- Cu (#225), pair of substitutional Ni and F atoms on the Cu sublattice, separated by 2.09 Å, their lattice sites by 2.53 Å, 4 host atoms adjacent to both, 108-site supercell: r2SCAN shortest F-Cu interatomic distance 2.27 Å, offset Δr(F) from the lattice site 0.54 Å